- α-cristobalite SiO₂(101) with a single-silanol density of 4.9 nm⁻², band of the symmetric O-H stretch of hydrogen-bonded OH2 bonded to La (one mode per cell) at the reacting site before the step La-O-H* + HfCl4 → La-O-HfCl3* + HCl (earlier: LaCp3 binds at O-H and loses Cp as CpH, then H2O replaces the grafted group's Cp with OH, releasing CpH (twice)), cell area 1.6 nm²: PBEsol (remark: not checked against measurements; other bonds also changed, which the equation doesn't show; rough, from few k-points) in-plane IR intensity per cell (x + y) 55 km/mol
- bare 4H-SiC(11-20), C atom (in C2H5O; bonded to 3 H and C) of reacted EtOH (split into C2H5O (on Si) and H (on C)), coverage 0.93 per nm²: PBEsol ΔSCF on r²SCAN+rVV10 geometries (remark: not checked against measurements; other products may be lower) C 1s core-level shift relative to C bonded to 3 H and C in gas-phase EtOH -0.91 eV
- reaction SiH₂Cl₂* → SiHCl₂* + H* on Si-terminated CoSi₂(111) precovered with 1.8 PF₃ per nm², surface cell area 1.12 nm²: RPBE//rev-vdW-DF2 (remark: not checked against measurements) energy of reaction with all species adsorbed separately -0.59 eV
- amorphous phase of Al₂SiO₅, reaction Si-O + H2 → Si-H + H-O of one molecule with one Si-O bond, one representative site: d(Si–O) = 1.62 Å, attacked Si neighbors 5 O, leaving O neighbors 1 Si + 2 Al, ∠Si–O–X = 93°, 132° from this bond: transition-state theory on r²SCAN+rVV10 (remark: not checked against measurements; a learned potential made the glass; other bonds change too; may be several orders of magnitude too high; the search is unsure in glasses with a metal; rough, as the saddle's unstable mode wasn't resolved; the attacked bond doesn't fully break; no tunnelling or back reaction) log10 of the first-order rate constant in s⁻¹ at 25 °C for a molecule adjacent to the bond -31.2, log10(r/s⁻¹) for the per-bond rate r at 25 °C and an equilibrium gas pressure of 1 bar -41.6
- amorphous ternary oxide containing gallium and zinc in a mole ratio of 5 to 1, O atom (bonded to 3 Ga at 1.82 to 1.99 Å), sample 6, generated by quenching, no defect introduced: r²SCAN with semicore states (remark: such values missed their lab check; a learned potential made the glass; the sign means little, as η is near 1) oxygen-17 quadrupolar coupling C_Q 4.25 MHz
- Si(001)-2×1 with H termination, reaction CH3(g) + H* → CH4(g) (abstraction by a radical) at a surface Ge atom next to Ge, 2.36 nm² supercell: transition-state theory on r²SCAN+rVV10 (remark: this method missed its lab check on barriers) log10 of the reaction rate per free site (s⁻¹) from the gas phase at 1 Torr and 400 °C 4.8, log10 of the reaction rate per free site (s⁻¹) from the gas phase at 1 Torr and 600 °C 4.8, log10 of the reaction rate per free site (s⁻¹) from the gas phase at 1 Torr and 800 °C 4.9
- Al₇BN₈ (Cm, No. 8), arsenic in an interstitial position (Asᵢ), alloy with an ordered atomic arrangement: r²SCAN with HSE06 band edges (remark: a lower state may be missing; an unsure finite-size correction) zero-phonon line (ZPL) for electron capture at q = +3 2.99 eV, d_FC (electron capture, initial charge state +3) 1.74 eV, mean phonon energy ħω for electron capture at q = +3 61 meV, S (Huang–Rhys, lower bound) for e⁻ capture at q = +3 28.7, classical electron capture barrier ΔE_b (initial charge +3) 0.22 eV, emission FWHM at 300 K for electron capture in charge state +3 0.84 eV
- S_Al substitutional defect at the coincidence interface between IrAl(110) and O-terminated SiO₂(0001) (α-quartz), A = 1.27 nm² per solute, coincidence lattice of 10:6 surface meshes, azimuthal rotation 0°, SiO₂ strained by 1.4% and -0.6%: PBEsol (remark: not checked against measurements; an idealized interface, with no sites tried inside the SiO2; the partner has distorted; the solute relaxes over 1 Å off that site) E_seg at the most stable segregation site, relative to a substitutional site in bulk IrAl (negative if bound) -2.36 eV
- a bilayer of SnSSe (Se-Sn-S from the bottom) on PtSe2 in AbC BcA stacking, sites lettered from the bottom, anions in capitals, strained to a common lattice: rev-vdW-DF2 with spin-orbit coupling (remark: not checked against measurements) valence band maximum with respect to the top-side vacuum level, at 0.31 of the Γ→K distance -5.924 eV, layer 1 character of the valence-band maximum (bottom layer = 1) 82 %, layer 2 character of the valence-band maximum (bottom layer = 1) 18 %, CBM energy at the M point referenced to the top-surface vacuum level -5.608 eV, proportion of the conduction-band-edge state localised in layer 1 from the bottom 5 %, proportion of the conduction-band-edge state localised in layer 2 from the bottom 95 %
- sapphire (Al₂O₃), carbon-on-oxygen substitution (CO), spin-polarized, total moment 2 μB at charge state 0 and 1 μB at charge state -1: r²SCAN (remark: such values missed their lab check) emission FWHM at 0 K for electron capture in charge state 0 0.77 eV, PL FWHM (0 K, hole capture, initial charge -1) 0.73 eV
- Ni₂Si (Pnma, No. 62), vacancy-mediated palladium diffusion, Ni-site species + V_Ni pair, cell setting with b < a < c: r²SCAN q_Bader(Pd) at the transition state -0.91 e, local magnetic moment on Pd in the transition state 0 Bohr magnetons, relaxation volume ΔV_rel at the transition state 4.6 Å3, shortest Pd–Si separation in the transition-state geometry 2.31 Å, shortest Pd–Ni separation in the transition-state geometry 2.61 Å
- β-Si3N4(0001) with 6.0 NH2 and 6.0 NH per nm², band of the antisymmetric C-H stretch of CH2 bonded to two C (mixed with the antisymmetric C-H stretch of CH3 bonded to C; one mode per cell) at the reacting site after the step N-H* + Si(nPr)(OMe)3 → N-Si(nPr)(OMe)2* + MeOH, 1.5 nm² cell: r²SCAN+rVV10 (remark: not checked against measurements; the product may have lower forms) IR intensity per cell from the dynamic dipole normal to the surface 2.6 km/mol
- MoBr₄ adsorbed on the I-precovered (5.6 nm⁻²), Si-terminated (112) surface of tetragonal MoSi₂, surface cell area 1.24 nm²: rev-vdW-DF2 (remark: this method missed its lab check on clean surfaces; the surface itself rearranges; the layer rearranges into a higher form than its reference, and a lower one may exist; it may split as it lands; the search may have missed a lower arrangement of the layer) adsorption energy penalty vs. the clean surface (positive = weaker binding) 2.58 eV
- monoclinic HfO₂ (P2₁/c, No. 14), lanthanum–silicon complex (LaHf–SiHf), charge 0, spin 1/2, about C1 symmetry, nucleus: Si with 5 O at 1.67 to 1.84 Å, part of the defect, 2.99 Å from the atom with the most spin: r²SCAN on HSE06 geometries (remark: a lower, rearranged state exists; the isotropic part lacks core polarization) A_iso(²⁹Si) 17.4 MHz, b(²⁹Si) (A∥ = a + 2b) -0.30 MHz
- Ge, vacancy–vacancy complex (VGe–VGe), spin-polarized, total moment 2 μB at charge state -2 and 1 μB at charge state -3: HISS (remark: the spin is unsure; a lower electronic state was found; such values missed their lab check) vertical emission energy for radiative capture of an electron by the defect in charge state -2 0.22 eV, vertical absorption energy for exciting an electron from the defect at charge -3 to the conduction band 0.45 eV, vertical emission energy for recombination of a valence band hole with the defect in charge state -3 0.62 eV, vertical photoionisation energy for hole release from charge state -2 0.84 eV
- amorphous phase of TiSi₂O₆, reaction Si-O + NH3 → Si-NH2 + H-O of one molecule with one Si-O bond, single bond site chosen for a low-lying transition state (Si–O, 1.64 Å), Si attacked with 4 O bonded, O leaving with 1 Si and 1 Ti bonded at 140° to the bond, molecule in place but unreacted: r²SCAN+rVV10 (remark: a learned potential made the glass; other bonds change too) attacked-Si Bader charge 3.25 e, Bader charge on the leaving O atom -1.40 e, Bader charge q of the N from the incoming molecule -1.25 e, Bader charge of the transferred hydrogen 0.44 e
- antiparallel bilayer of GaSe-type AlSe on ZrS2 sliding from AbC AccA to AbC BaaB stacking, atomic planes listed from the bottom, A/B/C for anions, layers strained to share one in-plane unit cell: LDA (remark: not checked against measurements) τ_max out of AbC AccA stacking 395 MPa
- tetragonal SrTiO₃, technetium-on-titanium substitution (TcTi), charge +1, spin 1, about C1 symmetry, nucleus: Ti with 6 O at 1.89 to 2.01 Å, 3.91 Å from the atom with the most spin: PBEsol on HSE06 geometries (remark: some of the distortion may be the host's own) atomic spin population (Voronoi partitioning) 0.040 electrons
- the aqueous cleavage of the Ti-N bond of TiF3-NHTi(OH)3 (a cluster model of the oxidised surface of a nitride of Ti) by acid hydrolysis with H3O⁺, 3 further explicit waters, etchant at 1 mol/L, hydrolysis: ωB97M-V/SMD//B3LYP-D4 (remark: this method missed its lab check; the metal has fewer neighbors than in many solids, so may react far more easily than its film; the metal may hold too few waters; ωB97M-V's barriers on metals are below measured ones; forms with a further bridge, which can be much lower, were left out) ΔG‡(25 °C, largest rise from reactants or any earlier minimum) 40.0 kJ mol⁻¹, per-bond log10 TST rate (rate in s⁻¹) for 1 M etchant at T = 25 °C 5.8
- IrH(CO)₃ + Si₂H₆ → IrH(SiH₃)₂(CO)₃ (gas phase, oxidative addition): CCSD(T)//ωB97X-D3(BJ) (remark: the same calculation in ωB97M-V missed its lab check on transition metals' reaction enthalpies) Δ_rH(298 K) -156.3 kJ mol⁻¹
- TaN (P6̄m2, No. 187), substrate-free layer, 1.3 nm thick, parallel to the (0001) plane, 9 atomic layers thick, Ta-terminated top and bottom, top side covered with 6.7 ordered O adatoms per nm², current in the [11̄00] direction at 300 K: r²SCAN (remark: not checked against measurements; a slightly lower magnetic state may exist; for the clean film: magnetic here, unlike the bulk, perhaps spuriously; for the clean film: functionals differ widely on its moments; for the clean film: not relaxed again in its lowest spin state; for the clean film: another spin state competes) fraction of the adsorbate-free film's ballistic conductance along the same lattice direction 1.24
- amorphous ternary oxide containing indium and zinc in a mole ratio of 1 to 2, Zn atom (bonded to 4 O; 3.56 Å from the defect) at an O vacancy (charge +2; the missing O was bonded to 1 In and 3 Zn; nearest metals Zn at 2.3 Å, In at 2.4 Å, Zn at 2.8 Å, Zn at 2.9 Å and Zn at 3.0 Å): HSE06 on r²SCAN geometries (remark: such values missed their lab check; a learned potential made the glass; the sign means little, as η is near 1) ⁶⁷Zn quadrupolar coupling constant C_Q 21.4 MHz
- P on Si's site near the interface of nitrided SiO2 on the polar faces of 4H-SiC, 0.7 Å into the 4H-SiC from interface 1 (4H-SiC Si face (0001), SiO₂ nitrided): HSE06 (remark: one site in one model; shallow levels aren't counted) stable charge state across the 4H-SiC band gap 1 e
- SiMe3(NHSiMe3) adsorbed on bare GaN(10-10), coverage 0.55 per nm², reacted: split into Si2C5H16N (on Ga and N) and CH3 (on Ga), 1 Si-C bond opened: ωB97M-V//r²SCAN+rVV10 (remark: not checked against measurements; other products may be lower) ΔE_ads, reactive, from the gas phase (exothermic < 0) -3.77 eV